DFT results

## hydroxylated monoclinic HfO2(-111), with 2.3 terminal OH, 2.3 bridging OH and 2.3 H2O per nm², surface O atom (bonded to 3 Hf, and to O of the adsorbate; 1.7 Å below the adsorbate-free surface's top heavy atom) beside adsorbed atomic O, coverage 0.76 per nm²
r2SCAN ΔSCF on r2SCAN+rVV10 geometries results
remark: its lab check passed, but had no case like this; less sure, as electrons probably drifted into a level that the hole pulls down
O 1s core-level binding energy (CLBE, from the surface's pre-adsorption vacuum level, aligned to one measured peak): 537.25 eV
oxygen 1s core-electron binding energy shift (ΔCEBE) from the same level in the substrate: 2.51 eV
ΔBE_final(O 1s) vs. substrate peak: 0.33 eV